Computed values

When Ag<sub>i</sub> in baddeleyite-type HfO<sub>2</sub> (+2 charge state, S = 1/2, near-Ci symmetry) is calculated with HSE06, the integrated spin density summed over all Ag sites is 0.41 electrons, the integrated spin density summed over all Hf sites is -0.03 electrons and the integrated spin density summed over all O sites is 0.62 electrons. When Ag on Mg's site in MgO [Fm-3m] (charge +2, spin 1/2, about D4h symmetry) is calculated with r²SCAN on HSE06 geometries, the integrated spin density summed over all Ag sites is 0.32 electrons, the integrated spin density summed over all Mg sites is 0.01 electrons and the integrated spin density summed over all O sites is 0.67 electrons.